DFT results

1. atomic O adsorbed on Ir(111) precovered with 7.8 O per nm², 1.03 nm² cell: rev-vdW-DF2 (remark: this method missed its lab check on clean surfaces) formation energy (against H2O(g) and H2(g)) 1.44 eV, change in adsorption energy from the clean surface (positive if weaker) 1.00 eV
2. NH2 adsorbed on Ru(0001) precovered with 1.3 (EtCp) per nm², 1.59 nm² cell: optB88-vdW//rev-vdW-DF2 (remark: the same calculation in rev-vdW-DF2 missed its lab check on clean surfaces) formation energy (against NH3(g) and H2(g)) -0.63 eV
3. CCHCHC adsorbed on Rh(111): rev-vdW-DF2 (remark: this method missed its lab check) formation energy (against CH4(g) and H2(g)) 3.97 eV
4. CoO(iPr-amd) adsorbed on Co(0001), iPr-amd: N,N'-diisopropylacetamidinate: rev-vdW-DF2 (remark: this method missed its lab check) formation energy (against Co(s), CH4(g), NH3(g), H2O(g) and H2(g)) 5.71 eV
5. CH3CHC adsorbed on Mo/Si-terminated tetragonal MoSi2(110): rev-vdW-DF2 (remark: this method missed its lab check) formation energy (against CH4(g) and H2(g)) 2.01 eV
6. absorbed moisture (a single H2O, molecular or as two -OH groups) in low-density amorphous InGaZnO4 at 5.53 g/cc, at a site beside a void where it rests at charge 0 as two hydroxyls, with O bonded to In at 2.14 Å, In at 2.21 Å, In at 2.26 Å, and O bonded to In at 2.14 Å, In at 2.20 Å, Fermi level at the conduction band minimum, against water vapour: HISS (remark: a learned potential made the glass; not checked against measurements, and a related check on crystals missed; without dispersion; one site in one model) formation energy (charge 0) -1.43 eV
7. CH3CH(CH3)O adsorbed on C49 TiSi2(021) with Si termination (a < c < b setting): r2SCAN+rVV10//rev-vdW-DF2 (remark: the same calculation in rev-vdW-DF2 missed its lab check) formation energy (against CH4(g), H2O(g) and H2(g)) 0.56 eV
8. SiH2I adsorbed on Ni/Si-terminated NiSi(111): RPBE//rev-vdW-DF2 (remark: the same calculation in rev-vdW-DF2 missed its lab check) formation energy (against SiH4(g), HI(g) and H2(g)) -1.16 eV
9. CH3CCH2 adsorbed on Mo(110): optB88-vdW//rev-vdW-DF2 (remark: the same calculation in rev-vdW-DF2 missed its lab check; some starts fell apart, so it may be short-lived) formation energy (against CH4(g) and H2(g)) 1.39 eV
10. self-trapped holes (a peroxide at charge +2) in amorphous In-Ga oxide (In:Ga = 3:1), on atoms within a few Å of an O site at the top of the valence band, originally bonded to In at 2.03 Å, In at 2.05 Å, In at 2.21 Å, Fermi level at the conduction band minimum, against the perfect film: r2SCAN meta-GGA (remark: a learned potential made the glass; not checked against measurements, and a related check on crystals missed; one site in one model) formation energy (charge +2) 2.11 eV
11. F dopant at the O site of amorphous In-Zn-O with cation ratio In:Zn = 2:1, at an O site originally bonded to In at 2.13 Å, In at 2.17 Å, In at 2.18 Å, In at 2.24 Å, Fermi level at the conduction band minimum, against ½F2 and ½O2: HSE06 hybrid DFT (remark: a learned potential made the glass; not checked against measurements; one site in one model; in a larger cell the conduction band may take its electrons; includes a lasting rearrangement of the glass) formation energy (charge -1) 1.43 eV
12. SiH adsorbed on Si-terminated Mo3Si(110): rev-vdW-DF2 (remark: this method missed its lab check; some starts fell apart, so it may be short-lived) formation energy (against SiH4(g) and H2(g)) -0.68 eV